r2SCAN and r2SCAN+rVV10 gives Ag₃Se₄Ta (#215) (remark: signs depend on the cell's orientation) an electronic EO coefficient r41^el of 0.45 pm/V. r²SCAN predicts that Sc3ZnO (Pm-3m) has a temperature coefficient of resistance (TCR) at 300 K of 0.41 % per K, an electrical resistivity at 77 K of 2.2 μΩ cm, an electrical resistivity ρ at 300 K of a 8 nm wire oriented along the most favourable of the three axes of 39 μΩ cm, a current-weighted MFP at 300 K of 9.3 nm, a Drude momentum relaxation time at 300 K of 23 fs and an electronic thermal conductivity LσT at 300 K (Wiedemann–Franz) of 31 W m-1 K-1. HSE06 with spin–orbit coupling predicts that holes in Ga₂S₃ (#109) has a thermoelectric power at 300 K and a carrier density of 1e+18 cm⁻³ of 582 uV/K, a thermoelectric power at 300 K and a carrier density of 1e+19 cm⁻³ of 386 uV/K, a thermoelectric power at 300 K and a carrier density of 1e+20 cm⁻³ of 206 uV/K and a thermoelectric power at 300 K and a carrier density of 1e+21 cm⁻³ of 70 uV/K. r²SCAN predicts that LiAlAs2O7 (C2) (at 600 K) has a median mean free path (MFP) of heat-conducting phonons of 5.4 nm, a median group velocity of heat-carrying phonons of 3.3 km s⁻¹ and a median relaxation time of heat-carrying phonons of 1.6 ps. r²SCAN predicts that SiTa₂ (#140) has a superconducting gap Δ of 0.042 meV, a London penetration length of 64 nm, a coherence length of 1500 nm, a phonon-enhanced Sommerfeld coefficient of 4.7 mJ/(K² mol of formula units), a density of states at the Fermi level for both spins of 0.47 per eV per atom and a plasma energy ħω_p of 3.6 eV. r2SCAN+rVV10 gives Ag₂S₂SeTe (#9) an Ag-projected ⟨ωph⟩ of 67 cm^-1, a Te-projected ⟨ωph⟩ of 123 cm^-1, a Se-projected ⟨ωph⟩ of 134 cm^-1 and a S-projected ⟨ωph⟩ of 216 cm^-1. r²SCAN predicts that B3 BeSe (at a temperature of 600 K) has a κL of 51 W m-1 K-1, a lattice thermal conductivity κ_pure of isotopically pure material of 73 W m-1 K-1, a lattice contribution to the thermal conductivity with 100 nm grains of 27 W m-1 K-1, a lattice component of thermal diffusivity of 22 mm²/s, a constant-volume volumetric heat capacity ρc_v of 2.26 MJ/(m³ K) and a heat-capacity-weighted anharmonic linewidth (% of frequency) of 0.70. r²SCAN predicts that AgAs₂Ga₃Se₂ (#115) (at a temperature of 300 K) has a median phonon group velocity (heat-carrying modes, minimum-κ direction) of 1.8 km s⁻¹ and a τ_median of heat carriers along the axis of smallest κ of 36 ps.